crystal, symmetry, theory, remark, result
Ir₂Ni₂GeSi, P4mm, PET-OMat-S (machine-learned potential), -, G_Hill 68.20 GPa; Hill Young's modulus EH 185.0 GPa; elastic constant C11 259.2 GPa; elastic constant C12 185.3 GPa; elastic constant C13 176.3 GPa; elastic constant C33 355.9 GPa
CdHgZnTe₃, Cm, PET-OMat-S (machine-learned potential), -, G_Hill 15.62 GPa; Hill Young's modulus EH 40.98 GPa; ν (Hill average) 0.312; longitudinal wave speed cL in a polycrystal 3.042 km/s; shear sound speed (polycrystalline) 1.590 km/s; Debye temperature ΘD from the average sound velocity 163.3 K
ScAu₂Sb, P4/mmm, PET-OMAD-S (machine-learned potential), -, G_Hill 26.93 GPa; Hill Young's modulus EH 74.76 GPa; elastic constant C11 138.5 GPa; elastic constant C12 96.74 GPa; elastic constant C13 99.39 GPa; elastic constant C33 133.8 GPa
NiCu₂Pt, P4/mmm, EAM (force field), -, G_Hill 58.96 GPa; Hill Young's modulus EH 159.5 GPa; elastic constant C11 229.3 GPa; elastic constant C12 172.0 GPa; elastic constant C13 154.8 GPa; elastic constant C33 208.1 GPa
TiSi₂C₃, Pmm2, PET-OMAD-S (machine-learned potential), -, G_Hill 88.12 GPa; Hill Young's modulus EH 229.3 GPa; ν (Hill average) 0.301; longitudinal wave speed cL in a polycrystal 9.470 km/s; shear sound speed (polycrystalline) 5.052 km/s; Debye temperature ΘD from the average sound velocity 750.4 K
MgTiRhGa, F-43m, PET-OMAD-S (machine-learned potential), -, G_Hill 40.32 GPa; Hill Young's modulus EH 109.8 GPa; elastic constant C11 150.8 GPa; elastic constant C12 123.5 GPa; elastic constant C44 80.10 GPa; ν (Hill average) 0.362
ZrAgIn, F4̄3m, MACE-MPA-0 (machine-learned potential), -, G_Hill 30.76 GPa; Hill Young's modulus EH 82.11 GPa; elastic constant C11 118.3 GPa; elastic constant C12 65.01 GPa; elastic constant C44 33.87 GPa; ν (Hill average) 0.335
HfIn₂Tl, I4̄m2, PET-OMat-S (machine-learned potential), -, G_Hill 30.96 GPa; Hill Young's modulus EH 80.79 GPa; elastic constant C11 95.87 GPa; elastic constant C12 57.99 GPa; elastic constant C13 51.27 GPa; elastic constant C33 107.5 GPa
Rb₂ZnO₂, I4/mmm, SevenNet-0 (machine-learned potential), -, G_Hill 11.49 GPa; Hill Young's modulus EH 29.08 GPa; elastic constant C11 29.20 GPa; elastic constant C12 8.74 GPa; elastic constant C13 14.45 GPa; elastic constant C33 70.12 GPa
VCrNi₈, P4/m, MACE-MPA-0 (machine-learned potential), -, G_Hill 92.77 GPa; Hill Young's modulus EH 241.7 GPa; elastic constant C11 304.0 GPa; elastic constant C12 139.8 GPa; elastic constant C13 168.7 GPa; elastic constant C33 276.5 GPa
BaAg2SnS2Se2, C2, PBEsol, -, G_Hill 14.53 GPa; Hill Young's modulus EH 38.61 GPa; ν (Hill average) 0.329; longitudinal wave speed cL in a polycrystal 3.189 km/s; shear sound speed (polycrystalline) 1.610 km/s; Debye temperature ΘD from the average sound velocity 182.1 K
SrLiBi, I41md, PBEsol, -, G_Hill 18.50 GPa; Hill Young's modulus EH 46.12 GPa; elastic constant C11 65.15 GPa; elastic constant C12 10.16 GPa; elastic constant C13 13.46 GPa
RbBiSe2, R-3m, PET-OMat-S (machine-learned potential), -, G_Hill 18.28 GPa; Hill Young's modulus EH 45.93 GPa; elastic constant C11 58.74 GPa; elastic constant C12 14.79 GPa; elastic constant C13 20.65 GPa; elastic constant C33 52.82 GPa
TiHfV₂N₄, P3m1, PET-OMat-S (machine-learned potential), -, G_Hill 80.20 GPa; Hill Young's modulus EH 214.7 GPa; elastic constant C11 325.7 GPa; elastic constant C12 238.1 GPa; elastic constant C13 104.6 GPa; elastic constant C33 448.8 GPa
MgTiZn, P4/nmm, MACE-MPA-0 (machine-learned potential), doubtful: it relaxed to a cell whose proportions differ from the given one's by over 8%, G_Hill 19.77 GPa; Hill Young's modulus EH 53.85 GPa; elastic constant C11 94.52 GPa; elastic constant C12 37.02 GPa; elastic constant C13 64.34 GPa; elastic constant C33 65.46 GPa
AlGaS2, Cm, PET-OMat-S+D3(BJ) (machine-learned potential), -, G_Hill 16.73 GPa; Hill Young's modulus EH 41.90 GPa; ν (Hill average) 0.253
SnGe2Si2C, P1, PET-OMAD-S (machine-learned potential), -, G_Hill 49.48 GPa; Hill Young's modulus EH 125.1 GPa; highest zone-center phonon frequency of the computed cell 758.1 cm-1; mixing energy relative to Ge₃Si₂C and Sn₃Si₂C in the Imm2 structure -3.711 meV/atom; ν (Hill average) 0.264; longitudinal wave speed cL in a polycrystal 5.640 km/s
Zr₃CN₂, P6̄2m, PET-OMAD-S (machine-learned potential), -, G_Hill 83.15 GPa; Hill Young's modulus EH 220.4 GPa; elastic constant C11 360.6 GPa; elastic constant C12 130.1 GPa; elastic constant C13 96.16 GPa; elastic constant C33 545.8 GPa
Ag₉Au, P4/mmm, PET-OMat-S (machine-learned potential), -, G_Hill 21.63 GPa; Hill Young's modulus EH 60.14 GPa; elastic constant C11 126.6 GPa; elastic constant C12 62.26 GPa; elastic constant C13 84.53 GPa; elastic constant C33 107.0 GPa
Au₂AsPO₈, C2, SevenNet-0 (machine-learned potential), -, G_Hill 12.97 GPa; Hill Young's modulus EH 33.22 GPa; highest zone-center phonon frequency of the computed cell 949.7 cm-1; mixing energy relative to AuPO₄ and AuAsO₄ in the C2/c structure 3.832 meV/atom; ν (Hill average) 0.281; longitudinal wave speed cL in a polycrystal 2.780 km/s
TiCuZnAl, F4̄3m, SevenNet-l3i5 (machine-learned potential), -, G_Hill 23.46 GPa; Hill Young's modulus EH 66.01 GPa; elastic constant C11 127.6 GPa; elastic constant C12 113.4 GPa; elastic constant C44 49.17 GPa; ν (Hill average) 0.407
SrLaAgGe, F4̄3m, PBEsol, -, G_Hill 26.46 GPa; Hill Young's modulus EH 67.98 GPa; elastic constant C11 84.35 GPa; elastic constant C12 36.74 GPa; elastic constant C44 28.39 GPa; ν (Hill average) 0.285
HgZn2Te3, P3m1, Stillinger-Weber (force field), -, G_Hill 18.12 GPa; Hill Young's modulus EH 48.41 GPa; elastic constant C11 79.51 GPa; elastic constant C12 38.39 GPa; elastic constant C13 33.68 GPa; elastic constant C33 72.94 GPa
Fe₃NiCo₂, Cmmm, PET-OMat-S (machine-learned potential), -, G_Hill 56.48 GPa; Hill Young's modulus EH 152.7 GPa; ν (Hill average) 0.351; longitudinal wave speed cL in a polycrystal 5.443 km/s; shear sound speed (polycrystalline) 2.606 km/s; Debye temperature ΘD from the average sound velocity 387.1 K